{"formula": "Pd6Au2Ag", "sg": "C2/m", "case": "(100) surface, 8.4 Å film", "xc": "PBEsol", "work function [eV]": 5.07}
{"formula": "Nb2Pt", "case": "(101) slab, thickness ≈ 12 Å", "xc": "r2SCAN", "work function [eV]": 4.36}
{"formula": "MgIr4", "case": "(110) slab, ~13 Å slab cut parallel to {210} of the cubic parent structure, with Cu occupying the outermost Ir sites", "xc": "HSE06", "work function [eV]": 4.97}
{"formula": "(100) tetragonal InAl8 surface", "sg": "I4/mmm, no. 139", "case": "13.2 Å thin film", "xc": "PBEsol", "work function [eV]": 4.17}
{"formula": "(010) monoclinic Pt5Cu7 surface", "sg": "C2/m, no. 12", "case": "4.0 Å thin film", "xc": "HSE06", "work function [eV]": 4.68}
{"formula": "(100) tetragonal Ti2WB2 surface", "sg": "P4/mbm, no. 127", "case": "12.0 Å thin film", "xc": "LDA", "work function [eV]": 4.12}
{"formula": "(100) orthorhombic FePd3Cu surface", "sg": "Cmcm, no. 63", "case": "7.8 Å thin film", "xc": "HISS", "work function [eV]": 4.80}
{"formula": "ZrIn2Al", "sg": "I4/mmm", "case": "(100) surface, 10.3 Å film", "xc": "HISS", "work function [eV]": 4.28}
{"formula": "(100) tetragonal PtAu3 surface", "sg": "I4/mmm, no. 139", "case": "6.2 Å thin film", "xc": "HSE06", "work function [eV]": 5.23}
{"formula": "TiCu2Al", "sg": "Fm-3m", "case": "(110) surface, 6.3 Å film", "xc": "HSE06", "work function [eV]": 4.58}
{"formula": "Ba5Mg", "sg": "C2/m", "case": "(100) surface, 13.6 Å film", "xc": "PBEsol", "work function [eV]": 2.46}
{"formula": "(110) tetragonal HfZrBi surface", "sg": "I4mm, no. 107", "case": "5.3 Å thin film", "xc": "PBEsol", "work function [eV]": 3.96}
{"formula": "Sc5Si2Te2", "case": "(001) slab, ~11 Å thick, indexed on the ordered crystal's axes, outermost Sc replaced by La", "xc": "HISS", "work function [eV]": 2.25}
{"formula": "(100) tetragonal V8Cr surface", "sg": "I4/mmm, no. 139", "case": "13.3 Å thin film", "xc": "LDA", "work function [eV]": 4.06}
{"formula": "(100) monoclinic Ta5Ru surface", "sg": "C2/m, no. 12", "case": "19.4 Å thin film", "xc": "OFR2", "work function [eV]": 3.99}
{"formula": "BaNiGa2", "sg": "R-3m", "case": "(10-10) surface, 3.6 Å film", "xc": "WC", "work function [eV]": 3.02}
{"formula": "Au3Sn2Sb", "case": "(110) slab, ~13 Å thick, indexed on the ordered crystal's axes, outermost Sn replaced by In", "xc": "PBEsol", "work function [eV]": 4.31}
{"formula": "(100) tetragonal LaRhPdP2 surface", "sg": "P4/nmm, no. 129", "case": "6.3 Å thin film", "xc": "PBEsol", "work function [eV]": 4.00}
{"formula": "In2AlSb3", "sg": "Cmc21", "case": "(010) surface, 9.1 Å film", "xc": "PBEsol", "work function [eV]": 4.35}
{"formula": "(001) tetragonal Ag8Sn surface", "sg": "I4/mmm, no. 139", "case": "6.1 Å thin film", "xc": "r2SCAN+SOC", "work function [eV]": 4.13}
{"formula": "ThPd2Ge2", "sg": "I4/mmm", "case": "(100) surface, 6.4 Å film", "xc": "r2SCAN", "work function [eV]": 4.18}
{"formula": "(11-20) hexagonal ZrNbAlC surface", "sg": "P-6m2, no. 187", "case": "6.3 Å thin film", "xc": "SOGGA", "work function [eV]": 3.14}
{"formula": "Sc3Sb2Te", "case": "(010) slab, ~12 Å slab cut parallel to {110} of the cubic parent structure, with Bi occupying the outermost Sb sites", "xc": "optB88-vdW", "work function [eV]": 4.24}
{"formula": "(10-11) rhombohedral Ni6ZnGa8 surface", "sg": "R-3, no. 148", "case": "11.1 Å thin film", "xc": "HSE06", "work function [eV]": 4.51}